Within DFT-r2SCAN, Zn3WN4 [Pmn21] is found to have a mass-specific heat capacity at room temperature of 0.348 kJ/(kg K).